{"formula": "Ir2MoSi", "sg": "P4/mmm", "xc": "hybrid DFT (HSE06)", "magnitude of the largest Mo magnetic moment within atomic spheres [μ_B]": 0.98}
{"formula": "Mg4Rh5V", "sg": "P4/mmm, tetragonal", "xc": "DFT (r2SCAN)", "V magnetic moment [μ_B]": 0.52}
{"formula": "Ag3GaAl3", "sg": "P63/m", "xc": "DFT (r2SCAN)", "unscreened free-electron (Drude) plasma energy [eV]": 5.82, "lowest principal unscreened plasma frequency [eV]": 4.97, "lowest-energy plasmon [eV]": 12.28, "−ε1/ε2 at 633 nm": 1.1, "αs (opaque sample) [%]": 19, "daylight transmission at 10 nm thickness [%]": 14}
{"formula": "Np2Rb3S6Y", "sg": "C2/m, monoclinic", "case": "237Np nuclear gamma resonance (NGR) spectrum", "xc": "r2SCAN+rVV10", "neptunium isomer shift referenced to NpAl2 [mm/s]": 22}